Within r2SCAN+rVV10, the band of the O-C stretch of CH3 bonded to O (the 3rd highest in wavenumber of 3 such; one mode per cell) at the reacting site before the step O-Hf(OMe)3* + H2O → O-Hf(OH)(OMe)2* + MeOH (earlier: Hf(OMe)4 monomer binds at O-H and loses OMe as MeOH) on Q³ α-cristobalite SiO₂(101) surface (4.9 SiOH nm⁻²) (lateral cell size 1.6 nm²) (remark: not checked against measurements) is found to have an out-of-plane IR intensity per cell of 1.9 km/mol.
Within rev-vdW-DF2, the band of the Si-O stretch of OH bonded to Si (mixed with the bend of OH bonded to Si; motion of the slab's own bonds; the higher in wavenumber of 2 such; 2 modes per cell) at the reacting site before the step O-H* + SiMe3(NMe2) → O-SiMe3* + HNMe2 on Si₀.₅Ge₀.₅(100) in which the dimer Si carries OH and the dimer Ge carries H, alternating sides along the row (lateral cell size 1.2 nm²) (remark: not checked against measurements; one random arrangement of the alloy) is found to have an out-of-plane IR intensity per cell of 8.3 km/mol.
The band of the W-O stretch of O bonded to Hf and W (one mode per cell) at the reacting site after the step HfCl4 → HfCl3* + Cl* on bare monoclinic WO3(001) (1.1 nm² cell) was studied in r2SCAN+rVV10 (remark: not checked against measurements; the product may have lower forms), where its out-of-plane IR intensity per cell equals 95 km/mol.
Within rev-vdW-DF2, the band of the bend of SiH bonded to three Si (8 modes per cell) at the reacting site after the step GeCl4(g) → GeCl3* + Cl* (at two bonded surface atoms (bare Si and bare Si)) on otherwise hydrogen-covered silicon (110) face (lateral cell size 1.3 nm²) (remark: not checked against measurements; the product may have lower forms) is found to have an out-of-plane IR intensity per cell of 3.4 km/mol.
Within r2SCAN+rVV10, the band of the skeletal bend at CH bonded to two C and Hf (mixed with the skeletal bend at Hf bonded to five C and three N; bend of CH bonded to two C and Hf; the higher in wavenumber of 2 such; 2 modes per cell) at the reacting site after the step N-H* + HfCp(NMe2)3 → N-Hf(C5H5)(NMe2)2* + HNMe2 on NH₂/NH-terminated β-Si₃N₄(0001) (6.0 NH₂ nm⁻², 6.0 NH nm⁻²) (lateral cell size 1.5 nm²) (remark: not checked against measurements; the product may have lower forms) is found to have an out-of-plane IR intensity per cell of 0.0 km/mol.
The band of the bend of CH bonded to two C and Ru (mixed with the C-C stretch of CH bonded to two C and Ru; the highest in wavenumber of 5 such; 2 modes per cell) at the reacting site after the step O-H* + RuCp2 → O-Ru(C5H5)* + CpH on hydroxylated (0001) surface of α-Al₂O₃ at a bridging OH coverage of 15.3 nm⁻² (lateral cell size 1.4 nm²) was studied in PBEsol (remark: not checked against measurements; the product may have lower forms), where its out-of-plane IR intensity per cell equals 0.1 km/mol.
The band of the symmetric C-H stretch of CH3 bonded to Al (one mode per cell) at the reacting site after the step AlMe3 → AlMe2* + Me* on clean Mo(110) (lateral cell size 1.1 nm²) was studied in r2SCAN+rVV10 (remark: not checked against measurements; the product may have lower forms), where its out-of-plane IR intensity per cell equals 8.7 km/mol.
The band of the wag of NH2 bonded to two Hf (mixed with the twist of NH2 bonded to two Hf; one mode per cell) at the reacting site before the step N-H* + SiMe3(NMe2) → N-SiMe3* + HNMe2 on monoclinic HfO₂(001) after amination, bearing bridging NH₂ at 3.8 nm⁻² and bridging OH at 3.8 nm⁻² (lateral cell size 1.1 nm²) was studied in r2SCAN+rVV10 (remark: not checked against measurements), where its out-of-plane IR intensity per cell equals 1.1 km/mol.